We ran HSE06 ΔSCF on r²SCAN+rVV10 geometries on a C atom (bonded to 2 H, O and C; one of 4 alike) of intact adsorbed Zr(OEt)4 on low-cristobalite SiO₂ (101) facet terminated by single silanols at 4.9/nm² (adsorbed at a surface density of 0.61 × 10¹⁴ per cm²) (remark: its lab check passed, but had no case like this) and found that its core-level C 1s binding energy (from the vacuum level of the adsorbate-free surface, calibrated to one measured line) is 291.80 eV.

When a C atom (bonded to 3 H and C; 1.9 Å above the adsorbate-free surface's top heavy atom) of intact adsorbed AlEt3 on clean monoclinic HfO₂(001) slab (adsorbed at a surface density of 0.95 × 10¹⁴ per cm²) is calculated with PBEsol ΔSCF on r²SCAN+rVV10 geometries (remark: its lab check passed, but had no case like this; the surface is metastable, as it has a lower form; at best metastable, as a reacted form is lower), the core-level C 1s binding energy (from the vacuum level of the adsorbate-free surface, calibrated to one measured line) is 290.28 eV.